MeOH adsorbed on hydroxylated bixbyite In2O3(111), with 3.4 bridging OH per nm², coverage 0.56 per nm², intact; r²SCAN+rVV10; deformation energy of the surface: 0.21 eV; deformation energy of the adsorbate: 0.09 eV; interaction energy of the deformed adsorbate and surface: -1.51 eV; nonlocal dispersion term of the adsorption energy: -0.20 eV; zero-point energy change on adsorption: 0.06 eV; highest harmonic wavenumber of the adsorbate: 3118 cm-1
(Ca, Ti)-codoped w-AlN with Ca on 16.7% and Ti on 16.7% of cation sites, stress-free, one quasi-random Al32Ca8Ti8N48 cell, single domain; LDA (remark: the same calculation in r2SCAN+rVV10 missed its lab check); piezoelectric constant d33: 13.0 pm/V; piezoelectric constant d31: -5.2 pm/V; piezoelectric constant d15: -3.9 pm/V; piezoelectric constant d33,f of a clamped film (along c): 7.58 pm/V
interstitial chlorine in amorphous indium zinc oxide (In:Zn = 5:1), mean over sites, Fermi level at the conduction band minimum, against ½Cl2; r2SCAN (remark: a learned potential made the glass; not checked against measurements); formation energy (charge -1): -0.50 eV
bare (100) face of TiN, reaction WF6 → WF6* (between the inhibitors) at a full inhibitor layer of aniline (bound by aniline → C6H6N* + ½ H2; 4.5 per nm²), less one molecule per cell,, 1.78 nm² cell, gas at 10 Pa; transition-state theory on optB88-vdW//r²SCAN+rVV10 (remark: not checked against measurements; from a constrained structure, not a true saddle; the adsorbed precursor is ionized, so this holds only at about one per cell; the top may be a constrained point on the way into the layer; with estimated vibrations); log10 of the rate constant of the reaction from the adsorbed state in s⁻¹ (400 °C): 10.1
β-ZrF4(100), reaction Zr(HCOO)2* + F* + HCOOH(g) → Zr(HCOO)3* + HF(g) at a top Zr atom (originally bonded to 6 F), 1.54 nm² cell; ωB97M-V//r²SCAN+rVV10 (remark: not checked against measurements); reaction energy of the ligand's uptake: -0.52 eV
non-crystalline In–Ga–Zn oxide with [In]:[Ga]:[Zn] = 1:2:1, Zn atom (bonded to 4 O; 2.46 Å from the defect) at interstitial H (charge +1; as a hydroxyl; nearest metals Zn at 2.5 Å, Zn at 2.5 Å, Zn at 2.5 Å, Ga at 3.2 Å and Ga at 3.2 Å); r2SCAN (remark: not checked against measurements; a learned potential made the glass; without the cell's charged background, about 0.2 eV higher per unit of positive charge; with the core hole its sign may differ); initial-state Zn 1s binding-energy shift (relative to its element's mean in the defect-free film): 0.04 eV; initial-state Zn 1s binding-energy shift (relative to the same atom without the defect): 0.28 eV
the gas-phase reaction Al(CH3CH(CH3)O)(CH3)2 → Al(CH3)3 + CH3CHO; rev-vdW-DF2//PBE0-D3(BJ) (remark: the same calculation in ωB97M-V missed its lab check on main-group barriers; the saddle lies below the separated products); activation enthalpy at 298 K (one step): 143.5 kJ/mol
Ta (space group No. 229), in shear on (001) along [100], other stresses relaxed; r2SCAN; distance between the Ta-Ta neighbours that the load stretches most (at 17.5% shear strain): 3.042 Å; distance between the Ta-Ta neighbours that the load stretches most (at 21% shear strain): 3.083 Å; distance between the Ta-Ta neighbours that the load stretches most (at 21.9% shear strain): 3.094 Å; distance between the Ta-Ta neighbours that the load stretches most (at 22.3% shear strain): 3.100 Å
reaction Ru(EtCp)2* → Ru(EtCp)* + (EtCp)* on Ru(0001) precovered with 10.1 H per nm², 1.59 nm² cell; r²SCAN+rVV10//rev-vdW-DF2 (remark: the same calculation in rev-vdW-DF2 missed its lab check on clean surfaces' barriers; the search may have missed a lower arrangement of the layer; any barrier to entering the layer is left out; DFT didn't follow the whole path); energy of the transition state relative to the gas-phase reactant: -0.06 eV
tetragonal (P42/nmc) HfO2 with Ni on 3.12% of the cation sites and compensating vacancies on 1.56% of the O sites, stress-free, one quasi-random Hf31NiO63 cell; r2SCAN (remark: the same calculation in r2SCAN+rVV10 missed its lab check; the tetragonal cell is distorted, and is tetragonal only on average); energy relative to the polar Pca21 phase: 60.2 meV per formula unit
Gd-doped polar orthorhombic ZrO2 (Pca2₁) with Gd on 6.25% of cation sites and charge-compensating vacancies on 1.56% of O sites, stress-free, one quasi-random Zr30Gd2O63 cell; HSE06 on r²SCAN+rVV10 geometries (remark: not checked against measurements; 4f levels left out); calculated band gap (counting any defect levels): 5.0 eV
insertion reaction SiH(CH3)3 + SiH2 → CH3SiH2SiH(CH3)CH3 in the gas phase; transition-state theory with Eckart tunneling on ωB97M-V//ωB97X-D3(BJ) (remark: this method missed its lab check on rates; may be far slower at low pressure); log10 of the reaction probability per collision (100 °C, high-pressure limit): -11.4; log10 of the reaction probability per collision (200 °C, high-pressure limit): -10.0; log10 of the reaction probability per collision (300 °C, high-pressure limit): -9.1; log10 of the reaction probability per collision (400 °C, high-pressure limit): -8.4
polar Pca2₁ phase of Hf0.5Zr0.5O2 with 6.25 cat.% Ce, (001) film at -2% biaxial strain, one quasi-random Hf15Zr15Ce2O64 cell; r²SCAN+rVV10; effective coordination number of Ce: 6.7; mean bond length of Ce: 2.246 Å; effective coordination number of Hf: 6.8; mean bond length of Hf: 2.120 Å; effective coordination number of Zr: 6.8; mean bond length of Zr: 2.131 Å
AlH3(N(CH3)3) adsorbed on Al/Sc-terminated Al3Sc(111) precovered with 16.4 Al per nm², 1.16 nm² cell; r²SCAN+rVV10//rev-vdW-DF2 (remark: the same calculation in rev-vdW-DF2 missed its lab check on clean surfaces; the surface itself rearranges; an adsorbed state may be short-lived; it may split as it lands); change in adsorption energy from the clean surface (positive if weaker): 0.36 eV
gaseous CoOCp(CO); ωB97M-V//ωB97X-D3(BJ) (remark: the singlet is spin-contaminated, so the true gap may be twice this; a species has a lower, rearranged form); energy of the singlet relative to the triplet: 22.8 kJ/mol
formation of adsorbed 1,3-cyclohexadiene and O* from cyclo[CH(O)CH2CH2CHCHCH]* on Rh(111), chd: 1,3-cyclohexadiene; r²SCAN+rVV10//rev-vdW-DF2 (remark: the same calculation in rev-vdW-DF2 missed its lab check; the slab's lower magnetic state isn't used); activation barrier from the adsorbed reactant: 0.79 eV
Ge in place of one N atom 2.4 Å below the N-terminated ε-TaN(10-11) surface; r²SCAN+rVV10 on rescaled rev-vdW-DF2 geometries (remark: the same calculation in rev-vdW-DF2 missed its lab check on pure metals); substitution energy (Ge taken from solid Ge, N returned to gaseous NH3 minus 3/2 H2): 6.14 eV; segregation energy (from the like site 4.8 Å deep, negative if this site is favored): -0.41 eV
SiC (space group P63mc), V on Si's site at the single Shockley stacking fault (3,1) on (0001), 4H polytype, Zhdanov numbers counted towards the Si face, charge +1; PBEsol on rescaled r²SCAN geometries (VASP) (remark: not checked against measurements; uncertain by about 0.005 eV from the potential step across the fault); segregation energy (on the site nearest the fault plane, negative if bound, from the bulk's cubic site, from the side of the polar fault on which the guest's energy is lower): 0.021 eV; segregation energy (on the lowest site near the fault, negative if bound, from the bulk's cubic site, from the side of the polar fault on which the guest's energy is lower): 0.004 eV
bare (110) face of NiAl, surface Ni atom (bonded to 6 Al and 4 Ni, and to C of the adsorbate; 0.1 Å below the adsorbate-free surface's top heavy atom; one of 2 alike) beside reacted GaEt3 (split into C4H10Ga (on Al and Ni) and C2H5 (on Al and Ni)), coverage 1.08 per nm²; r²SCAN on r²SCAN+rVV10 geometries (remark: other products may be lower); Bader charge of Ni (ground state): -1.34 e; Bader charge of Ni (with the core hole, counting its charge): -0.57 e
the gas-phase reaction InCl2(NMe2) → InCl2 + NMe2; a collision-limit estimate on ωB97M-V//PBE0-D3(BJ) (remark: not checked against measurements); log10 of an upper bound on the high-pressure rate constant in s⁻¹ (200 °C): -6.0; log10 of an upper bound on the high-pressure rate constant in s⁻¹ (300 °C): -1.5; log10 of an upper bound on the high-pressure rate constant in s⁻¹ (400 °C): 1.6
gaseous Pt(MeCp)Me3⁺, doublet, cation of: trimethyl(methylcyclopentadienyl)platinum; ωB97X-D3(BJ); Hirshfeld charge on the Pt atom: 0.57 e; Hirshfeld charge on the methylcyclopentadienyl ligand: 0.41 e; least positive Hirshfeld charge on one methyl ligand: -0.01 e; most positive Hirshfeld charge on one methyl ligand: 0.04 e; Hirshfeld spin population on the Pt atom: 0.27; Hirshfeld spin population on the methylcyclopentadienyl ligand: 0.56
wurtzite ZnO (space group P63mc), vacancy of O, charge +1, spin 1/2, about C3v symmetry, nucleus: O with 4 Zn at 1.92 to 2.01 Å, 3.25 Å from the atom with the most spin, mean of 9 alike; HSE06 (remark: this charge is never the stable one); principal ¹⁷O hyperfine value (smallest in size): -10.8 MHz; principal ¹⁷O hyperfine value (middle in size): -10.9 MHz; principal ¹⁷O hyperfine value (largest in size): -21.8 MHz; core-polarization part of the isotropic ¹⁷O hyperfine coupling: 2.80 MHz
zinc-blende SiGe (space group F-43m), Ga on Si's site next to a vacancy of Si, an ordered alloy, net spin 1 μB at charge 0 and 0 μB at charge -1; r2SCAN (remark: the same atoms are lower as another defect; the spin is unsure; may be a broken-symmetry spin state; such energies were too low in their lab check); vertical emission energy if radiative (electron capture at charge 0): 0.58 eV; vertical photoionization energy (electron release from charge -1): 0.65 eV; vertical emission energy if radiative (hole capture at charge -1): 0.13 eV; vertical photoionization energy (hole release from charge 0): 0.19 eV
TaF5 adsorbed on amorphous HfO2 with 6.7 OH per nm², coverage 0.84 per nm², intact; r²SCAN+rVV10 (remark: not checked against measurements; one small patch, and a learned potential made the glass; counts from the monomer, though the vapour can be largely dimers); adsorption energy (negative if bound): -2.56 eV
Σ75 (3 -4 0)/(2 -11 10) asymmetric GB (52.2°) of CsCl-type IrAl with Al occupying Ir sites, lowest arrangement found, 5.95 antisite atoms per nm²; PBEsol with spin–orbit coupling + Landauer transport (remark: the same calculation in r2SCAN missed its lab check on pure metals' clean boundaries; includes any change in the boundary's own structure; a lower structure may exist; may not be converged); specific resistance added to the clean boundary's: 3.64 fΩ m²
H-terminated Ge(001)-(2×1) except at the reaction site, reaction CH3* + H* → CH4(g) (recombinative desorption) at the two atoms of one dimer (Ge-CH3 and Ge-H), 2.56 nm² cell; HSE06-D3(BJ)//r²SCAN+rVV10 (remark: r2SCAN+rVV10 missed its lab check on barriers); activation barrier: 2.45 eV; reverse barrier (from the adsorbed products): 1.61 eV
zirconium nitride ZrN (space group No. 225), Ag diffusion via vacancies, on Zr's site, paired with a vacancy of Zr; optB86b-vdW on r²SCAN geometries (remark: not checked against measurements; activation energies built on it missed their lab check); migration barrier (in all three dimensions): 3.36 eV; top of the highest hop in which the guest moves (above the lowest guest-vacancy pair): 0.47 eV
reduced-density amorphous InGaZnO4 (ρ = 5.53 g cm⁻³), O atom (bonded to 2 In and 1 Ga at 1.79 to 2.10 Å), defect-free, quenched sample 1; HSE06 on r²SCAN geometries (remark: such values missed their lab check; a learned potential made the glass); quadrupole coupling C_Q of ¹⁷O: 4.77 MHz
Ce-doped Pca21 HfO2, 12.5% of cation sites, with (010)-layered dopants occupying adjacent cation planes in sequence, stress-free, Hf28Ce4O64 cell; r²SCAN+rVV10 (remark: not checked against measurements); mean optical permittivity: 5.02
a-Si3N4 surface bearing 4.3 NH2 groups and 4.3 NH groups per nm², reaction [C5H7O2]* + Ru(cymene)(chd) → [C5H7O2]Ru(cymene)* + chd (Ru(cymene)(chd) = (1,3-cyclohexadiene)(p-cymene)ruthenium) at a full inhibitor layer of acetylacetone (enol) (bound by Hacac + NH2* → C5H7O2* + NH3; 3.4 per nm²), less one molecule per cell,, 1.16 nm² cell, gas at 10 Pa; transition-state theory on rev-vdW-DF2//r²SCAN+rVV10 (remark: not checked against measurements; from a constrained structure, not a true saddle; its edge-sharing tetrahedra may be unusually reactive; one patch of a glass that a learned potential made; the products lie above the transition state; the slab has a lower form; with estimated vibrations); log10 of the reaction probability per collision (250 °C): -24.0
Si(111), with one H on each top Si atom, etch step (*Si)SiBr3 → *SiBr + SiBr2(g) (SiBr2 leaving), 1.15 nm² cell; ωB97M-V//r²SCAN+rVV10 with a CCSD(T) cluster correction (remark: not checked against measurements); reaction energy (to the adsorbed products, before desorption): 1.46 eV
reaction TiCpCl2* + AlH3Cl* → TiHCpCl2* + AlH2Cl* on Al-terminated Al3Ti(110); r²SCAN+rVV10//rev-vdW-DF2 (remark: this method puts whole depositions too far uphill; may include the slab's own magnetism); reaction energy (each species adsorbed separately): -0.19 eV